| Compound | System | Method | Remark | Energy of the segregated solute minus that of the solute at an interstitial site in bulk NiSi2 [eV] |
|---|---|---|---|---|
| H interstitial at the Si-terminated NiSi2(111)–N-terminated TiN(111) coincidence interphase boundary | preferred interstitial site, one solute in every 0.88 nm², 7:12 surface cells coincident, 10.9° twist, TiN lattice strained by -2.8% and -2.8% | DFT (r2SCAN) | not checked against measurements; an idealized interface, with no sites tried inside the TiN | -1.77 |